With HSE06@PBE, we obtain for MgBeO2 (space group P3m1, #156) a calculated band gap of 6.12 eV.
Calculations on WGa3In3O12 (space group R3, #146) with PET-MAD-S 1.6+D3(BJ) (machine-learned potential) yield a c44 of 67.63 GPa, a Poisson's ratio νH in the Hill approximation of 0.361, a speed of sound (longitudinal, polycrystalline) of 5.695 km s⁻¹, a shear sound speed (polycrystalline) of 2.656 km s⁻¹ and a θD from the mean sound velocity of 397.7 K.
With BLYP, we obtain for BST 50/50 (space group Pm, #6) a cell volume per atom of 13.5 Å³/atom.
With PET-OMat-S (machine-learned potential), we obtain for Ba3B2As4 (space group P212121, #19) (at 8 GPa) a cell volume per atom of 25.9 Å³/atom.
With PBE+D3, we obtain for Al2B2N3As (space group P3m1) (remark: doubtful: it includes the strain energy of another functional's geometry) a heat of formation of -0.19 eV per atom.
With PBE, we obtain for a sheet of TiSnS4 (on the lattice of ZrSnS4) a calculated band gap of 0.28 eV.
With PBEsol, we obtain for Pd4GeTi (space group P-6m2, #187) (at 6 GPa) a lattice parameter along the a axis of 4.303 Å, a unit cell dimension c of 5.362 Å, a D_calc of 10.55 g/cm^3, an average nearest-neighbor distance ⟨dNN⟩ of 2.535 Å, a shortest Ti–neighbor distance in the first coordination shell of 2.484 Å and a longest center-to-vertex distance in the Ti coordination polyhedron of 2.812 Å.
With PBE, we obtain for In5P2As2Sb (space group Imm2) (-1.5% biaxial strain in the (001) plane) a calculated band gap of 0.00 eV.
With PBE+D3(BJ), we obtain for diantimony tritelluride (space group Pnma, #62) (+3% isotropic strain within the (100) plane) (remark: doubtful) an electron band mass of 0.13 m0.
With LDA, we obtain for titanium orthosilicate (space group P-3m1, #164) (at 8 GPa) an electron band mass of 1.16 m0.
With PBEsol, we obtain for V5B2Si T2 phase (+2.4% [100] uniaxial strain) a density of states within about 0.4 eV of the Fermi energy of 0.495 states/eV per atom, a strain-induced change in total energy of 8.466 meV/atom and a uniaxial stress (tension positive) of 10.20 GPa.
Calculations on IrTi7Si8 (space group Pm, #6) (+0.5% isotropic strain within the (001) plane) with PBE yield a density of states within about 0.4 eV of the Fermi energy of 0.489 states/eV per atom.